Simulation summary

## Ni3Si [Pm-3m], dissolved Au, rich limits set by the pure elements or spontaneous vacancies, ignoring other compounds
RPBE on r2SCAN geometries results
remark: the same calculation in r2SCAN missed its lab check; this route is in doubt
equilibrium activation energy for diffusion by the Ni vacancy mechanism, relative to its most stable site (Ni-rich limit): 2.41 eV
activation energy for Ni-vacancy-mediated diffusion at equilibrium under Si-rich conditions, referenced to the most stable site: 1.63 eV

## Ni2Al3 [P-3m1, trigonal], In dissolved, Δμ_i ≤ 0 and vacancy E_f ≥ 0 as the only bounds on the rich limits, no limits from other compounds
optB86b-vdW on r2SCAN geometries results
remark: the same calculation in r2SCAN missed its lab check; this route is in doubt
equilibrium activation energy for diffusion by the Ni vacancy mechanism, relative to its most stable site (Ni-rich limit): 6.42 eV
activation energy for Al-vacancy-mediated diffusion at equilibrium under Ni-rich conditions, referenced to the most stable site: 2.48 eV
activation energy for Ni-vacancy-mediated diffusion at equilibrium under Al-rich conditions, referenced to the most stable site: 2.30 eV
equilibrium activation energy for diffusion by the Al vacancy mechanism, relative to its most stable site (Al-rich limit): 3.51 eV

## Ni2Si [Pnma, orthorhombic], Cu dissolved, Δμ_i ≤ 0 and vacancy E_f ≥ 0 as the only bounds on the rich limits, no limits from other compounds
DFT-r2SCAN results
remark: this method missed its lab check
equilibrium activation energy for diffusion by the Ni vacancy mechanism, relative to its most stable site (Ni-rich limit): 3.24 eV
activation energy for Ni-vacancy-mediated diffusion at equilibrium under Si-rich conditions, referenced to the most stable site: 1.50 eV